With r2SCAN on r2SCAN+rVV10 geometries, we obtain for an unsupported 6-cation-layer ZrO2 (-111) slab cleaved from the monoclinic P21/c phase (bare termination, 44 Å² cell containing 1 Ta in place of Zr and 1 N in place of O, at the outermost cation layer) (remark: the same calculation in r2SCAN+rVV10 missed its lab check) a segregation energy from the film center, negative if favorable of -0.412 eV per Ta.
With r2SCAN+rVV10, we obtain for an unsupported 6-cation-layer HfO2 (001) slab cleaved from the monoclinic P21/c phase (2×1 in-plane supercell, bare slab, 1 Ta replacing Hf plus 1 N replacing O in a 53 Å² cell, dopants one cation layer below the surface) (remark: this method missed its lab check) a segregation energy from the film center, negative if favorable of -0.115 eV per Ta.